Computed values

Task: estimate the r2SCAN result for SrEuAu$_{4}$Sn$_{4}$ (P4mm, no. 99).
Answer: magnetization M 0.7 μB/atom

Task: estimate the TM result for BaPdBi$_{2}$ (Cmcm, no. 63) (lattice fixed to that of BaPdSb$_{2}$).
Answer: electronic DOS in a window of about ±0.2 eV centered on the Fermi energy 0.297 states/eV per atom

Task: estimate the HSE06 result for Mg2Hg3Se5 (I-4m2).
Answer: computed band gap 1.1 eV

Task: estimate the HSE06 result for Sc$_{4}$TiAsTe$_{2}$ (P2/m, no. 10) (remark: not the ground state).
Answer: enthalpy of formation -0.8 eV/atom

Q: What does PET-MAD-S 1.6 (machine-learned potential) give for OsSn$_{2}$ (I4/mcm, no. 140) (uniaxial [100] strain of +1.5%)?
A: The volume is 20 Å³ per atom.

Task: estimate the LAK result for CoCu$_{3}$Al$_{6}$ (P3m1, no. 156).
Answer: volume 15 Å³ per atom

Task: estimate the SCAN+rVV10 result for C20H16Br4FeS8Se8 (P-1) (-2.4% biaxial strain in the (010) plane).
Answer: electronic DOS in a window of about ±0.4 eV centered on the Fermi energy 0.109 states/eV per atom, near-E$_{F}$ spin polarization -38.31 % and maximum site-projected spin moment 3.784 μB

Q: What does PBEsol give for Mo$_{2}$IrO$_{6}$ (P$\bar{3}$m1, no. 164) (under 7.5 GPa) (remark: not the ground state)?
A: The computed band gap is 0.0 eV.